Ga2P2SnO8 [P-3], on the lattice of In2P2SnO8 by HSE06 => calculated direct gap Eg,dir 5.095 eV
MoSe2 [P-6m2], at 0.5 GPa by DD-RSH-CAM => calculated direct gap Eg,dir 2.047 eV, median optical transition energy 4.504 eV [experiment: MoSe2 (2H, P63/mmc) at ambient pressure: smallest direct gap 1.6 eV]